At the MACE-MPA-0 (machine-learned potential) level, L10 CuNi shows a volume of 11.5 Å³ per atom.
At the HSE06@PBE level, a (10-10) thin film of gallium antimonide (~11 Å thick, outermost Sb replaced by P) shows a calculated band gap of 0.92 eV.
At the DFT-r2SCAN level, WMoRu6 (space group P-6m2) shows a lattice constant a of 5.473 Å and a lattice constant c of 4.339 Å.
At the MACE-MPA-0 (machine-learned potential) level, In replacing Ge in HgCaGeSe₃ (space group P-6) (site fraction 1/6) shows a substitution energy of -0.71 eV.
According to DFT-PBE, a neutral Cu-on-Se antisite (site 1 of 3) in La3CuGeSe7 (space group P63) (24-atom cell, from the pure elements) has a formation energy of 3.00 eV.
At the DFT (LDA) level, Ge₉Sn (space group Cm) shows a volume of 23.4 Å³ per atom.
According to PET-MAD-S 1.6 (machine-learned potential), Sn3Si5C4 (space group Pm) has a highest zone-centre vibration of the computed cell of 1171 cm⁻¹.
At the PET-OMat-S (machine-learned potential) level, the TiHfSi₂ (010) surface (space group Pmc2₁) (thickness t = 10.3 Å) shows a surface energy of 2.24 J/m².
At the DFT-PBEsol level, Al₂GaInP₄ (space group R3m) shows a lattice constant a of 3.932 Å, a lattice constant c of 38.61 Å, a density of 3.493 g/cm³, a mean distance to the nearest neighbour of 2.379 Å and a shortest distance between two atoms of 2.352 Å.
At the DFT-r2SCAN level, a two-dimensional structure of GaIn₂Se₃ (space group P1) (1-layer) shows an electron affinity of 4.01 eV.
At the DFT-PBEsol level, a neutral Nb vacancy (site 3 of 3) in Nb₃TaN₄ (space group Pmm2) (32 atoms/cell) shows a density of states within about 0.4 eV of the Fermi level of 0.262 states/eV per atom.
According to PBEsol+D3, a two-dimensional structure of arsenic triselenide (space group C2/m) (1-layer) has an ionization potential of 4.99 eV.
According to DFT-PBE, the CoMn₂O₃ (001) surface (space group Immm) (thickness t = 4.5 Å) has a net magnetic moment of 2.09 μB per atom.
According to DFT (LDA), ScGe₂SbSe₅ (space group P3m1) has a calculated widest gap near the Fermi level of 0.564 eV and a calculated gap between filled and empty levels of 0.564 eV.
At the r²SCAN+rVV10 level, the (100) surface of rutile SnO2 (space group P42/mnm) (11.9 Å film) shows a calculated smallest direct gap of 2.073 eV. As measured, bulk SnO2 (rutile, P42/mnm) has a band gap of 3.5 eV.
At the DFT-PBE level, the Al₂PAs (11-20) surface (space group R3m) (thickness t = 9.9 Å) shows a calculated smallest direct gap of 1.302 eV.
At the DFT-r2SCAN level, the (100) surface of Ag2HgSiTe4 (space group I-42m) (9.4 Å film) shows an electron affinity of 4.94 eV.
According to DFT-PBE, the NaCl-type yttrium monoselenide (001) surface (thickness t = 17.1 Å) (remark: doubtful: it includes the strain energy of another functional's geometry) has a surface energy of 0.39 J/m².
According to DFT-r2SCAN, Re replacing Nb in sulvanite-type copper niobium selenide (site fraction 1/4) has a lattice constant a of 5.664 Å, a mean distance from the doped site to its 4 nearest neighbours of 2.400 Å and a change in volume per atom of -0.037 %.
At the PBE+D3(BJ) level, a sheet of ZrPtP2F2 (space group Pm) (1 layer) (remark: doubtful) shows a work function of 4.76 eV.
According to DFT-PBE, VWCN (space group R3m) has a density of states within about 0.2 eV of the Fermi level of 0.459 states/eV per atom and a mean Fermi velocity of 4.387 10⁵ m/s.
At the PBE+D3 level, a two-dimensional structure of CaFCl (remark: doubtful) shows an electron affinity of 2.87 eV.
According to DFT-r2SCAN, a two-dimensional structure of 4Hb-tantalum diselenide (space group P6₃/mmc) (1-layer) has a work function of 4.74 eV.
According to DFT-PBE, a sheet of WSeTe (space group P63mc) (3 layers) has a calculated smallest direct gap of 0.384 eV.
At the DFT (LDA) level, Co substituting for Ni in NiTeSe (space group P3m1) (1 in 9) shows a density of states within about 0.4 eV of the Fermi level of 0.500 states/eV per atom.
At the SCAN level, Fe3W (space group Fm-3m) (remark: doubtful: it includes the strain energy of another functional's geometry) shows a formation energy of 0.05 eV per atom.
At the PBE+D3(BJ) level, SnZrS₄ (space group P2/m) shows a lowest optical phonon at the zone centre (negative if imaginary) of 38.08 cm⁻¹.
According to HSE06@PBE, the AlInN₂ (11-20) surface (space group P3m1) (thickness t = 5.0 Å) has a calculated band gap of 1.81 eV. Experiment gives Al0.5In0.5N (alloy, wurtzite, P63mc) an optical gap of 2.56 eV (film, sputtered on sapphire, degenerate n-type 10^20-10^21 cm-3, Burstein-Moss shifted).
According to DFT-PBE, a neutral Ga vacancy (site 2 of 2) in Al₂Ga₄P₃Sb₃ (space group P-4m2) (24 atoms/cell) has a mean outward shift of the defect site's first shell of neighbours of -0.346 Å and a largest shift of a host atom of 0.893 Å.
According to PBE+D3(BJ), WSSe (space group Imm2) has a lattice constant a of 3.217 Å, a lattice constant b of 25.04 Å, a lattice constant c of 5.560 Å, a density of 8.745 g/cm³, a mean distance to the nearest neighbour of 2.447 Å and a mean spacing of the layers of 6.261 Å.
According to DFT (LDA), the tin disulfide (110) surface (space group I-42d) (thickness t = 7.6 Å) has a surface energy of 0.71 J/m².
According to HSE06@PBE, the silver diphosphide (001) surface (space group P2₁/c) (thickness t = 14.2 Å) (remark: doubtful: the step to a band edge, which was taken from another method's bands, may not hold here) has an electron affinity of 4.97 eV.